When monoclinic CoNiAl<sub>2</sub> (Cm, No. 8) is calculated with HSEsol, the calculated band gap is 0.00 eV.
We ran DFT (r2SCAN) on rhombohedral KRhF<sub>6</sub> (R-3, No. 148) and found that its formation enthalpy is -2.03 eV atom⁻¹.
When CdGa4Bi4Te (R3m) (+1.5% biaxial strain in the (11-20) plane) is calculated with DFT (PBEsol), the cell volume per atom is 32.8 Å3/atom.
We ran hybrid DFT (HSE06) on cubic ZrCuPdAl (F-43m, No. 216) and found that its DOS within ~0.2 eV of E<sub>F</sub> is 0.274 states/eV per atom and its average v<sub>F</sub> is 5.555 10⁵ m/s.
When orthorhombic strontium hexafluorozirconate (Cmme, No. 67) (on the lattice of BaZrF6) is calculated with DFT (r2SCAN), the mean nearest-neighbour distance is 2.168 Å and the mean bond length between the Sr site and its 10 nearest neighbours is 2.748 Å.
When tetragonal LaAu<sub>4</sub>In<sub>2</sub> (I4/mmm, No. 139) is calculated with DFT (r2SCAN), the density is 12.96 g/cm^3, the mean nearest-neighbour distance is 2.862 Å, the a-axis lattice constant is 7.190 Å, the c is 5.731 Å and the mean bond length between the Au site and its 9 nearest neighbours is 2.972 Å.
When rhombohedral InBiTe<sub>2</sub> (R-3m, No. 166) is calculated with DFT (PBEsol), the cell volume per atom is 32.2 Å3/atom.
We ran DFT (LDA) on hexagonal Ca<sub>2</sub>AuCuP<sub>2</sub> (P-6m2, No. 187) (-1% biaxial strain in the (10-10) plane) and found that its DOS within ~0.2 eV of E<sub>F</sub> is 0.209 states/eV per atom.